Computed values

formula, symmetry, case, measured, method, result
NbVO5, P4/nmm, -, -, r²SCAN, rigidity modulus 52 GPa; elastic modulus 127 GPa
marcasite-type ruthenium diantimonide, Pnnm, -, -, "AMSET without the carriers' screening of phonons (r²SCAN's bands fitted to HSE06's, with spin-orbit coupling)", "fraction of electron scattering due to polar phonons in the pure crystal at 900 K 92 %; AMSET peak σS² along the most favourable axis divided by σS² along the least favourable axis at equal n-type doping and 900 K 2.9; peak n-type thermoelectric power factor S²σ at 900 K along the most favorable axis, from AMSET 42.5 μW/(cm K²); σ (AMSET, ne = 10¹⁹ cm⁻³, T = 900 K) 65 S/cm; AMSET carrier mobility at an n-type doping level of 10¹⁹ cm⁻³ and T = 900 K 26 cm²/Vs"
Zr3Nb2Ir3, P63/mcm, -, -, linear response in r²SCAN, electron-phonon coupling constant λ 0.53
Be2Ga4Sn2SiO14, P1, -, -, the Bethe-Salpeter equation (on r²SCAN's bands), "Bethe-Salpeter binding energy Eb of the first singlet exciton 0.317 eV; splitting between the lowest singlet and the lowest bright exciton 0.000 meV; energy of the first non-dark singlet exciton relative to the lowest singlet 0.000 meV; total oscillator strength of the lowest bright exciton 0.15 per nm³; oscillator strength f of the lowest-energy bright exciton, maximized over light polarization 0.4 per nm³"
ZnMo2O4, Fd-3m, -, -, r²SCAN+U, density ρ 6.34 g cm⁻³; signed distance to the hull of all other phases (positive above) -16 meV per atom
Te7S2, C2, -, -, HSE06, "theoretical smallest direct band-gap energy Eg,dir 1.14 eV"
Ca4LaIr, I4/m, -, -, r²SCAN, "average interband ε2 from 800 to 2500 nm 30.7; volume-normalized absorption cross-section of a small spherical particle in water, averaged over λ = 700–1350 nm 6.1 μm² per μm³; volume-normalized absorption cross-section of a small spherical particle in water, averaged over λ = 400–700 nm 42.1 μm² per μm³"
Na2ZnSnGe4, I-42d, -, -, r²SCAN, total magnetic moment per atom 0.00 μB per atom
Cs2Cd3Te4, Ibam, "temperature: 300, mass of: Cs, mass: 39.0", -, "Boltzmann equation in r²SCAN+rVV10, with Cs's mass set to 39", "κl,avg (300 K, BTE, r2SCAN, mass of one element modified) 0.62 W/m·K; largest principal value of the r2SCAN BTE lattice thermal conductivity tensor at 300 K with the mass of one element artificially altered 0.72 W/m·K; lattice thermal conductivity along the least conductive direction at 300 K (BTE, r2SCAN, one element's atomic mass modified) 0.48 W/m·K; ratio of maximum to minimum directional lattice thermal conductivity at 300 K from the Boltzmann transport equation with r2SCAN and an altered atomic mass for one element 1.52; mean phonon thermal conductivity of the isotopically pure crystal at 300 K from the Boltzmann transport equation in r2SCAN, with the mass of one element altered 0.62 W/m·K; average frequency-normalised phonon broadening at 300 K from Boltzmann transport in r2SCAN with a modified mass for one element 4.10 %"
GST124 (GeSb2Te4), Cmmm, spin polarization neglected, "GeSb2Te4 (stable, layered, R-3m): density 6.467 g/cm³ (calculated from lattice parameters)", r²SCAN+rVV10, density ρ 6.16 g cm⁻³; cohesion energy 2.82 eV atom⁻¹; density of states at the Fermi energy 0.405 per eV per atom
Ba4CaTiNb2O12, R3m, -, -, r²SCAN, total magnetic moment per atom 0.00 μB per atom
IrBO3, P63/m, -, -, HSE06, total magnetic moment per atom 0.00 μB per atom